Pnma Pt2Ge3(100) on Fd-3m Ti2C(111) by r2SCAN+rVV10 -> separation work 4.43 J m-2, d$_{min}$ (film–substrate) 2.54 Å, contact potential difference 0.00236 eV
SmRh(110) on Cu(100), fit 3 by r2SCAN+rVV10 -> separation work 2.86 J m-2, d$_{min}$ (film–substrate) 2.59 Å, contact potential difference -1.06 eV
CdZnTe$_{2}$(001) [zincblende (100)] on MgO(100) by r2SCAN+rVV10 -> separation work 0.417 J m-2, d$_{min}$ (film–substrate) 1.99 Å, interface dipole 1.15 eV
Sn(101) on LuMg(110) by r2SCAN+rVV10 -> separation work 2.10 J m-2, d$_{min}$ (film–substrate) 2.88 Å, contact potential difference 0.406 eV
Pm-3m TbHg(110) on P-3m1 Ni2In3(01-11), fit 3 by r2SCAN+rVV10 -> separation work 2.00 J m-2, d$_{min}$ (film–substrate) 2.54 Å, contact potential difference -0.577 eV
HfTe$_{3}$(001) on cubic La$_{2}$O$_{3}$(110) by r2SCAN+rVV10 (remark: this method failed a lab check: work of separation) -> separation work 0.401 J m-2
Fm-3m GeTe(110) on P42/nmc HfO2(100) by r2SCAN+rVV10 -> separation work 0.719 J m-2, d$_{min}$ (film–substrate) 1.89 Å, interface dipole 1.35 eV
Fm-3m Al(100) on C2/m NbAs2(20-1) by r2SCAN+rVV10 -> separation work 1.89 J m-2, d$_{min}$ (film–substrate) 2.42 Å, contact potential difference -0.777 eV
CaBr$_{2}$(010) on HfSiO$_{4}$(101) by r2SCAN+rVV10 -> separation work 1.22 J m-2, d$_{min}$ (film–substrate) 2.35 Å, interface dipole 2.67 eV
Pnma SrZrO3(001) on Cmc21 BaZnF4(010) by r2SCAN+rVV10 -> separation work 1.01 J m-2, d$_{min}$ (film–substrate) 2.42 Å, interface dipole -0.206 eV
K(110)/HfC(001) interface by r2SCAN+rVV10 -> ideal work of separation (W$_{sep}$) 0.680 J m-2, W$_{ad}$ (capped at 2γ_metal) 0.265 J m-2, equilibrium contact angle 0 degrees, interfacial separation 2.95 Å
Ima2 Ca2Al2O5(010) on Pm-3m K3AuO(110) by r2SCAN+rVV10 -> separation work 0.965 J m-2, d$_{min}$ (film–substrate) 1.74 Å, interface dipole 2.70 eV
cubic GeTe(100) on WSe$_{2}$(0001), fit 2 by r2SCAN+rVV10 -> separation work 0.375 J m-2, d$_{min}$ (film–substrate) 3.68 Å, interface dipole -0.0287 eV
F-43m ZnS(111)B on P-3m1 Nd2O3(0001), fit 2 by r2SCAN+rVV10 -> separation work 1.05 J m-2, d$_{min}$ (film–substrate) 1.86 Å, interface dipole 0.143 eV
Cr(110)/SrF$_{2}$(110) interface by r2SCAN+rVV10 (remark: this method failed a lab check: a work of adhesion's change between two substrates) -> ideal work of separation (W$_{sep}$) 0.650 J m-2, W$_{ad}$ (capped at 2γ_metal) 0.649 J m-2, equilibrium contact angle 142 degrees
ZrN(100) on NaF(100), fit 2 by r2SCAN+rVV10 (remark: this method failed a lab check: work of separation) -> separation work 0.366 J m-2